Simulation summary

amorphous InGaZnO4 (cooled at 3 K/ps), Zn atom (neighbours O at 1.86, 1.92, 2.06 and 2.08 Å; nearest metal Ga at 2.83 Å; 4.13 Å from the defect) at interstitial H (charge 0; as H on metal; nearest metals In at 2.0 Å, Ga at 2.1 Å, Ga at 2.7 Å, Ga at 2.7 Å and In at 2.8 Å) by LAK on r2SCAN geometries (remark: a learned potential made the glass; the structure isn't a minimum in HSE06; this form is never the stable one in HSE06) -> atomic s spin population ρs in the PAW sphere 0.000 electrons, p contribution to the atom's net spin in its projector augmented-wave (PAW) sphere 0.003 electrons, spin-up minus spin-down d occupation in the atom's PAW sphere 0.006 electrons